Simulation summary

DFT-PBEsol gives Pt3Cu5 (space group I-4m2) a formation energy per atom of -0.13 eV per atom.
SevenNet-l3i5 (machine-learned potential) predicts that tin monocarbide (space group Imm2) (remark: doubtful: it includes the strain energy of another functional's geometry) has a formation energy per atom of 1.43 eV per atom.
r2SCAN+D3(BJ) gives lithium metaarsenite (space group P4/nmm) a formation energy per atom of -1.47 eV per atom.
DFT-HSE06 predicts that UCu2Si2 (space group P4/nmm) (remark: doubtful: it includes the strain energy of another functional's geometry) has a formation energy per atom of -0.47 eV per atom.
AM05 gives ZrTi2PtSi4 (space group Pm) (remark: doubtful: it includes the strain energy of another functional's geometry) a formation energy per atom of -0.68 eV per atom.
DFT-HSE06 gives TlPtSbO6 (space group P312) (remark: doubtful: it includes the strain energy of another functional's geometry) a formation energy per atom of -0.94 eV per atom.
DFT-PBEsol gives Zr3Ru3GeSi2 (space group P-62m) a formation energy per atom of -0.90 eV per atom.
DFT (LDA) predicts that VSiO2 (space group R-3m) (remark: doubtful: it includes the strain energy of another functional's geometry) has a formation energy per atom of -2.12 eV per atom.
r2SCAN+D3(BJ) predicts that Zn2Cd2SSe2Te (space group Amm2) (remark: doubtful: it includes the strain energy of another functional's geometry) has a formation energy per atom of -0.71 eV per atom.
DFT (LDA) predicts that ZrIrSi (space group P-62m) (remark: doubtful: it includes the strain energy of another functional's geometry) has a formation energy per atom of -1.13 eV per atom.
DFT-PBEsol predicts that KBe2BO3F2 (space group R32) (started as R32) has a formation energy per atom of -2.88 eV per atom.
MACE-MPA-0 (machine-learned potential) gives SrEu4Mg (space group P4/mmm) a formation energy per atom of -0.02 eV per atom.
In the lab, CoAl (Pm-3m) shows a formation enthalpy of -26.4 kcal/mol (298 K). MS2 gives B2 cobalt monoaluminide (space group Pm-3m) (remark: doubtful: it includes the strain energy of another functional's geometry) a formation energy per atom of -0.62 eV per atom.
PET-OMat-S (machine-learned potential) predicts that Ni3Cu5 (space group P4mm) has a formation energy per atom of 0.01 eV per atom.
SevenNet-0 (machine-learned potential) predicts that Ti5SnSi2 (space group I4/mcm) has a formation energy per atom of -0.69 eV per atom.
DFT-PBEsol predicts that Ti2Ag3Al3 (space group Pmmm) has a formation energy per atom of -0.20 eV per atom.
r2SCAN+rVV10 gives Y2Co5P2 (space group P4/mmm) a formation energy per atom of -0.49 eV per atom.
DFT-r2SCAN gives RbKBa2P2 (space group P-4m2) a formation energy per atom of -0.84 eV per atom.
r2SCAN+D3(BJ) gives AgSb2S4 (space group R-3m) (remark: doubtful: the reference from which the result counts may be unsound) a formation energy per atom of -0.27 eV per atom.
DFT-HSE06 gives LuFe2CoC (space group P4/mmm) a formation energy per atom of 0.01 eV per atom.
optB88-vdW gives Ag4Au5Pd (space group P2/m) (remark: doubtful: it includes the strain energy of another functional's geometry) a formation energy per atom of -0.06 eV per atom.
rMS-RPBEl predicts that ScRuAl5 (space group P4/mmm) has a formation energy per atom of -0.50 eV per atom.
DFT-PBEsol predicts that Au15AgSn4 (space group P4/mmm) has a formation energy per atom of -0.03 eV per atom.
RPA@r2SCAN predicts that VNi2Si (space group P21/m) has a formation energy per atom of -0.34 eV per atom.